According to r2SCANh, a neutral W antisite on the Na site in WNaKO2F4 (space group P4/nmm) (36-site supercell) (remark: doubtful) has a calculated widest DOS gap near the Fermi level EF of 1.296 eV.
According to r2SCAN+rVV10, a neutral Cu interstitial in K2P2O5F2 (space group C2/c) (44-atom cell) has a calculated widest DOS gap near the Fermi level EF of 2.679 eV and a calculated HOMO-LUMO gap of 0.000 eV.
At the r2SCAN0 level, a Ge atom occupying a Bi lattice site in Bi2Sr3 (space group P-3m1) (substituted fraction x = 1/12) (remark: doubtful) shows a calculated widest DOS gap near the Fermi level EF of 1.114 eV.
According to HSE06 hybrid DFT, a neutral Te vacancy in a sheet of ZrSeTe (48-site supercell) has a calculated widest DOS gap near the Fermi level EF of 0.666 eV and a calculated HOMO-LUMO gap of 0.000 eV.
At the r2SCAN+rVV10 level, a neutral He interstitial in Cs3PdH5 (space group P4/mbm) (36-atom cell) shows a calculated widest DOS gap near the Fermi level EF of 2.496 eV and a calculated HOMO-LUMO gap of 2.496 eV.
At the HSE06 hybrid DFT level, a Se atom occupying a Te lattice site (next to 4 Ba and 2 Ca) in CaBa3Te4 (space group P2/c) (x_Se = 4.17%) shows a calculated widest DOS gap near the Fermi level EF of 2.304 eV and a calculated HOMO-LUMO gap of 2.304 eV.
According to DFT (PBEsol), a Mo atom occupying an Ir lattice site in IrCa4O6 (space group R-3c) (substituted fraction x = 1/4) has a calculated widest DOS gap near the Fermi level EF of 1.993 eV and a calculated HOMO-LUMO gap of 0.000 eV.
At the r2SCAN+D3(BJ) level, a neutral Cl vacancy (site 1 of 2) in YNa2KCl6 (space group R3) (30-site supercell) shows a calculated widest DOS gap near the Fermi level EF of 4.071 eV and a calculated HOMO-LUMO gap of 0.945 eV.